DFT results

- amorphous In-Ga-Zn-O (In:Ga:Zn = 2:1:2), Zn atom (bonded to 4 O; 3.12 Å from the defect) at an O vacancy (charge +2; the missing O was bonded to 2 In and 1 Ga; nearest metals Ga at 2.0 Å, In at 2.4 Å, In at 2.4 Å, Zn at 3.1 Å and Ga at 3.3 Å): HSE06 on r²SCAN geometries (remark: such values missed their lab check; a learned potential made the glass) electric quadrupole interaction constant C_Q(⁶⁷Zn) 16.8 MHz
- indium zinc oxide (amorphous, 1 In per 5 Zn), Zn atom (bonded to 4 O; 3.85 Å from the defect) at interstitial H (charge +1; as a hydroxyl; nearest metals Zn at 2.4 Å, Zn at 2.4 Å, Zn at 2.5 Å, In at 2.7 Å and Zn at 2.7 Å): HSE06 on r²SCAN geometries (remark: such values missed their lab check; a learned potential made the glass) electric quadrupole interaction constant C_Q(⁶⁷Zn) -9.6 MHz